Calculated properties

DFT (PBEsol) gives Mo₂Zr₃HfN₆ (P3̄m1, #164) (+1% biaxial strain in the (11-20) plane, other dimensions held) a mean distance to the nearest neighbour of 2.244 Å, a shortest distance from Zr to its first shell of neighbours of 2.309 Å and a longest distance from Zr to its first shell of neighbours of 2.332 Å.
DFT (PBEsol) predicts that Ti₂ZrPb₃O₉ (Pmm2, #25) (+2% biaxial strain in the (001) plane, other dimensions held) has a mean distance to the nearest neighbour of 2.026 Å, a shortest distance from Ti to its first shell of neighbours of 1.743 Å and a longest distance from Ti to its first shell of neighbours of 2.052 Å.